Simulation summary

PBEsol run on Rh₄CdZnO₈ (space group F4̄3m, #216) finished: bulk modulus K = 189 GPa
PET-OMat-S (machine-learned potential) run on HfNbW4Zr2Si8 (space group Pm) finished: bulk modulus K = 182 GPa